With r2SCAN+rVV10, we obtain for a (100) slab of BiAsS3 (space group Pnma, #62) (top layer S, then As (out of AsS), S, S (out of AsS) and 2 Bi) a scalar surface stress ½ Tr f (positive if tensile) of 0.4 N/m. With HSE06, we obtain for the (11-1) surface of ZnNiP4O12 (space group C2/c) (ending in O (out of PO) over P, O, O (out of ZnO), half a plane of O and 2 O, from the bulk band edges) an ionization potential (IP) of 10.4 eV. Calculations on a (001) slab of CaBi2F12 (calcium bismuth fluoride) (space group P-1, #2) (top layer F, then F and BiF) with r2SCAN+rVV10 yield an E_cleav of 19.5 meV/Å² and a scalar surface stress ½ Tr f (positive if tensile) of 0.0 N/m. With HSE06, we obtain for As replacing Se in CuTiPSe5 (space group P-1, #2) (2i Wyckoff site with reduced coordinates (0.09, 0.08, 0.29)) (remark: further charges may be stable) a trap level Et − Ev (+/0) of 0.46 eV and a trap depth Ec − Et (+/0) of 0.47 eV. With r²SCAN, we obtain for a neutral O vacancy defect in Y3GaO6 (yttrium gallium oxide) (space group Cmc2_1, #36) (4a position, fractional coordinates 0, 0.46, 0.72, oxygen-rich environment) a defect formation energy without geometry optimisation of 5.73 eV and a total moment difference (final − initial) of 0.0 μ_B. Calculations on N on O's site in La3GaO6 (space group Cmc21) (site 4a at 0 0.45 0.7) with r2SCAN with HSE06 band edges yield a photoluminescence linewidth at room temperature for recombination of a conduction-band electron with the defect in charge state 0 of 0.59 eV. With r2SCAN with HSE06 band edges, we obtain for the N self-interstitial in Sm2O2(CN2) (space group P-3m1, #164) (Δμ at the growth limit of lowest defect ΔHf) (remark: further charges may be stable) a ΔHf (EF = E_VBM + Eg/2) of 4.61 eV. Calculations on Sb and Si on each other's sites in Tm5Si2Sb2 (space group Cmce) (charge: 0) with r²SCAN yield an antisite pair formation energy (nearby sites) of 0.71 eV.